{"formula": "cubic boron monoarsenide", "sg": "F-43m", "case": "(110) plane strained biaxially by +2%, remaining dimensions unchanged", "xc": "GGA-PBEsol", "lowest zone-center optical phonon frequency (negative if imaginary) [1/cm]": 654.5}
{"formula": "As2Te2Se", "sg": "Immm", "xc": "GGA-PBEsol", "remark": "without LO-TO splitting", "highest optical phonon frequency at Γ [1/cm]": 182}
{"formula": "WPd3", "sg": "I4/mmm", "xc": "HISS", "calculated energy band gap [eV]": 0.0}
{"formula": "ordered Rb0.5K1.5N2F", "sg": "Cm", "case": "P = 15 GPa", "xc": "r2SCAN+SOC", "volume [Å3/atom]": 14}
{"formula": "MoRu7", "sg": "Fmm2", "xc": "GFN1-xTB (tight binding)", "lowest zone-center optical phonon frequency (negative if imaginary) [1/cm]": 81.59}
{"formula": "Sr5MgO6", "sg": "C2/m", "xc": "r2SCAN+D3(BJ)-ATM", "volume [Å3/atom]": 16}
{"formula": "Sn3Si2Ge4C3", "sg": "Cm", "xc": "GGA-PBEsol", "volume [Å3/atom]": 19}
{"formula": "ordered ZnS0.2Te0.8", "sg": "R3m", "case": "+3.38% shear deformation between [11-20] and [0001]", "xc": "GGA-PBEsol", "energy relative to the unstrained structure [meV/atom]": 2.037, "stress in shear [GPa]": 0.740}
{"formula": "CoPt8", "sg": "I4/mmm", "case": "+1.5% equibiaxial strain in (001)", "xc": "MEAM (force field)", "energy relative to the unstrained structure [meV/atom]": 4.503, "⟨σ∥⟩ (tension positive) [GPa]": 3.132}
{"formula": "ordered LuIn0.5Ga0.5N2", "sg": "Amm2", "xc": "GGA-PBEsol", "remark": "without LO-TO splitting", "highest optical phonon frequency at Γ [1/cm]": 606}
{"formula": "HfZrCTe", "sg": "P63mc", "xc": "HSE", "calculated energy band gap [eV]": 0.0}
{"formula": "AlNbO4 (aluminum orthoniobate)", "sg": "F-43m", "xc": "GGA-PBEsol", "volume [Å3/atom]": 24}